Calculated properties

With r²SCAN+rVV10, we obtain for monoclinic AgAl4InSe8 (C2) a density of states effective mass for electrons of 0.24 mₑ, a 300 K effective density of conduction-band states NC of 3e+18 cm^-3, an energy separation to the next conduction band of 1.19 eV, a valence-band hole effective mass of 2.9 mₑ, a hole DOS effective mass of 4.7 mₑ and a 300 K effective density of valence-band states NV of 2.6e+20 cm^-3.

With DFT-r2SCAN, we obtain for tetragonal InPd2SbTi2 (I-42d) a density of states effective mass for electrons of 2.3 mₑ, a 300 K effective density of conduction-band states NC of 8.6e+19 cm^-3, an energy separation to the next conduction band of 0.00 eV, a valence-band hole effective mass of 1.5 mₑ, a hole DOS effective mass of 4.5 mₑ and a 300 K effective density of valence-band states NV of 2.4e+20 cm^-3.

Calculations on rhombohedral F6KLiMn2 (R3) with r²SCAN+U yield a density of states effective mass for electrons of 0.41 mₑ, a 300 K effective density of conduction-band states NC of 6.6e+18 cm^-3, a spacing of the two lowest conduction bands in the spin channel of the CBM of 1.51 eV, a spin splitting between the conduction band edges of 0.04 eV, a valence-band hole effective mass of 50 mₑ and a hole DOS effective mass of 22 mₑ.

Calculations on triclinic Ca4Ge4O20Ti3Zr (P-1) with DFT-r2SCAN yield a density of states effective mass for electrons of 1.7 mₑ, a 300 K effective density of conduction-band states NC of 5.8e+19 cm^-3, an energy separation to the next conduction band of 0.18 eV, a valence-band hole effective mass of 3.6 mₑ, a hole DOS effective mass of 5.0 mₑ and a 300 K effective density of valence-band states NV of 2.8e+20 cm^-3.

With r²SCAN+rVV10, we obtain for triclinic GeK4Se6Si (P1) a density of states effective mass for electrons of 1.9 mₑ, a 300 K effective density of conduction-band states NC of 6.3e+19 cm^-3, an energy separation to the next conduction band of 0.79 eV, a valence-band hole effective mass of 3.5 mₑ, a hole DOS effective mass of 6.3 mₑ and a 300 K effective density of valence-band states NV of 4e+20 cm^-3.

With DFT-r2SCAN, we obtain for tetragonal Cs2F4Pb (I4/mmm) a density of states effective mass for electrons of 0.94 mₑ, a 300 K effective density of conduction-band states NC of 2.3e+19 cm^-3, an energy separation to the next conduction band of 0.11 eV, a valence-band hole effective mass of 0.63 mₑ, a hole DOS effective mass of 1.7 mₑ and a 300 K effective density of valence-band states NV of 5.7e+19 cm^-3.

Calculations on monoclinic C4H10Cl2FeN2 (C2/c) with r²SCAN+rVV10 yield a density of states effective mass for electrons of 5.3 mₑ, a 300 K effective density of conduction-band states NC of 3e+20 cm^-3, a spacing of the two lowest conduction bands in the spin channel of the CBM of 0.00 eV, a spin splitting between the conduction band edges of 1.94 eV, a valence-band hole effective mass of 13 mₑ and a hole DOS effective mass of 8.5 mₑ.

Calculations on trigonal Ce2Cl3H2I (P3m1) with r²SCAN+rVV10 yield a density of states effective mass for electrons of 16 mₑ, a 300 K effective density of conduction-band states NC of 1.6e+21 cm^-3, a spacing of the two lowest conduction bands in the spin channel of the CBM of 0.00 eV, a spin splitting between the conduction band edges of 0.83 eV, a hole DOS effective mass of 11 mₑ and a 300 K effective density of valence-band states NV of 9.7e+20 cm^-3.

With r²SCAN+rVV10, we obtain for triclinic C26H20N2O2S4 (P-1) a density of states effective mass for electrons of 9.0 mₑ, a 300 K effective density of conduction-band states NC of 6.8e+20 cm^-3, an energy separation to the next conduction band of 1.26 eV, a valence-band hole effective mass of 4.1 mₑ, a hole DOS effective mass of 5.9 mₑ and a 300 K effective density of valence-band states NV of 3.6e+20 cm^-3.

Calculations on trigonal O9Sr4Ta2 (P-3c1) with DFT-r2SCAN yield a density of states effective mass for electrons of 0.62 mₑ, a 300 K effective density of conduction-band states NC of 1.2e+19 cm^-3, an energy separation to the next conduction band of 0.34 eV, a valence-band hole effective mass of 22 mₑ, a hole DOS effective mass of 14 mₑ and a 300 K effective density of valence-band states NV of 1.4e+21 cm^-3.

With DFT-r2SCAN, we obtain for hexagonal F6K2Th (P-62m) a density of states effective mass for electrons of 4.6 mₑ, a 300 K effective density of conduction-band states NC of 2.5e+20 cm^-3, an energy separation to the next conduction band of 0.40 eV, a valence-band hole effective mass of 8.4 mₑ, a hole DOS effective mass of 19 mₑ and a 300 K effective density of valence-band states NV of 2.2e+21 cm^-3.

With DFT-r2SCAN, we obtain for tetragonal Ba2H5Rh (I4mm) a density of states effective mass for electrons of 2.4 mₑ, a 300 K effective density of conduction-band states NC of 9.6e+19 cm^-3, an energy separation to the next conduction band of 0.81 eV, a valence-band hole effective mass of 2.3 mₑ, a hole DOS effective mass of 5.7 mₑ and a 300 K effective density of valence-band states NV of 3.4e+20 cm^-3.